{"compound": "CdTl6Sb", "space_group": "Fm-3m", "method": "DFT (r2SCAN)", "heat of formation [eV atom⁻¹]": 0.04}
{"compound": "As1 Be1 Na1", "space_group": "No. 194", "method": "DFT (r2SCAN)", "heat of formation [eV atom⁻¹]": -0.53}
{"compound": "K1 Mo1 O6 V1", "space_group": "No. 62", "method": "r²SCAN+rVV10", "heat of formation [eV atom⁻¹]": -2.37}
{"compound": "Li₂MoF₆ (lithium hexafluoromolybdate(IV))", "space_group": "No. 14", "method": "r²SCAN+U", "heat of formation [eV atom⁻¹]": -2.98}
{"compound": "Ba2PtI2", "space_group": "R-3m", "method": "r²SCAN+rVV10", "heat of formation [eV atom⁻¹]": -1.42}
{"compound": "ZrCl4", "space_group": "Fdd2", "method": "r²SCAN+rVV10", "heat of formation [eV atom⁻¹]": -2.13, "experimental value": "ZrCl4 (P2/c): formation enthalpy = -982 kJ/mol, or -2.036 eV/atom (298 K)"}
{"compound": "Ca2 Rh3 Si1", "space_group": "No. 166", "method": "DFT (r2SCAN)", "heat of formation [eV atom⁻¹]": -0.74}
{"compound": "Cs2AgRhCl6", "space_group": "Fm-3m", "method": "r²SCAN+rVV10", "heat of formation [eV atom⁻¹]": -1.52}
{"compound": "ordered Na₁.₅Li₀.₅TiO₃", "space_group": "No. 12", "method": "hybrid DFT (HSE06)", "heat of formation [eV atom⁻¹]": -2.58}
{"compound": "ordered Na₂.₅Li₂.₅Sb", "space_group": "No. 164", "method": "DFT (r2SCAN)", "heat of formation [eV atom⁻¹]": -0.39}
{"compound": "B4 C4 Lu6 O22", "space_group": "No. 15", "method": "DFT (r2SCAN)", "heat of formation [eV atom⁻¹]": -2.79}
{"compound": "I4 Sr1 Tl2", "space_group": "No. 139", "method": "r²SCAN+rVV10", "heat of formation [eV atom⁻¹]": -1.20}